Computed values

| compound | space group | method | energy difference ΔE with respect to the P41212 phase [meV atom⁻¹] |
|---|---|---|---|
| fluorite-type SiO2 | Fm-3m, #225 | r2SCAN | 1337 |